Within PBEsol, the (001) face of HfTa2C3 (space group Immm) (4.8 Å film) is found to have an electronic density of states near the Fermi level (within about 0.2 eV) of 0.665 states/eV per atom.

CsCl-type LiAg (space group Pm-3m) was studied in revPBE, where its electronic density of states near the Fermi level (within about 0.2 eV) equals 0.293 states/eV per atom and its Fermi velocity averaged over the Fermi surface equals 10.20 10⁵ m/s.

Within revPBE, the (110) surface of Mo (space group Im-3m) (4.5 Å film) is found to have an electronic density of states near the Fermi level (within about 0.2 eV) of 1.054 states/eV per atom.

Within revPBE, a (111) film of Rh (about 9 Å thick, with Cu for the outermost Rh) is found to have an electronic density of states near the Fermi level (within about 0.2 eV) of 1.274 states/eV per atom.